Calculations on Br2F2PbSn (Pm, no. 6) with LDA (remark: doubtful: it includes the strain energy of another functional's geometry) yield an enthalpy of mixing ΔH_mix from the P21/m end members SnFBr and PbFBr of -1.632 meV/atom.